DFT results

compound & symmetry & system & functional & remark & result & experiment \\
\hline
AlB2 & P6/mmm & - & GGA-PBEsol & - & density 3.173 g/cm³; mean distance to the nearest neighbour 1.948 Å; lattice constant a 3.001 Å; lattice constant c 3.261 Å; mean distance from the Al site to its 12 nearest neighbours 2.379 Å & density 3.16 g/cm³, a = 3.01, c = 3.26 Å (AlB2 type) \\
Pt4PdNi & Cmmm & - & EAM (force field) & - & lowest optical phonon at the zone centre (negative if imaginary) -46.95 cm⁻¹ & - \\
Cs$_{2}$CdSnTeSe$_{3}$ & Cmc2$_{1}$ & - & LDA & doubtful: it includes the strain energy of another functional's geometry & energy of formation -0.76 eV/atom & - \\
Fe$_{3}$Se & Cmcm & - & HSE & - & density of states within about 0.2 eV of the Fermi level 0.273 states/eV per atom; spin polarisation near the Fermi level -32.23 %; largest spin moment on one atom 3.267 μB & - \\
Br & Immm & - & HSE06+D3(BJ) & doubtful: it includes the strain energy of another functional's geometry & energy relative to the Cmce structure 253.0 meV/atom & - \\
Ba$_{4}$AgAu$_{2}$Bi & R3m & 25% unlike-species pairs, R3m ordering & r²SCAN & - & volume 35.1 Å³/atom & - \\
Pd4Ge & P4/nbm & - & HSE & doubtful & density of states within about 0.2 eV of the Fermi level 0.323 states/eV per atom & - \\
CrIr$_{4}$ & I4/m & - & SevenNet-l3i5 (machine-learned potential) & - & lowest optical phonon at the zone centre (negative if imaginary) 100.8 cm⁻¹ & - \\
SiC & P3m1 & sheared by +2.25% between the [11$\bar{2}$0] and [0001] axes & GFN1-xTB (tight binding) & - & mean electron mass 0.60 m_e & unstrained SiC (alpha, wurtzite, P63mc): electron mass 0.6 m_e (300 K) \\
Ba2AsBr & R-3m & - & GGA-PBEsol & - & volume 37.1 Å³/atom & - \\
PdAgSn$_{6}$ & R$\bar{3}$ & - & LDA & - & theoretical band gap 0.00 eV & - \\
Hf3ZrS2Se6 & P3m1 & - & MACE-MPA-0+D3(BJ) (machine-learned potential) & - & volume 23.5 Å³/atom & - \\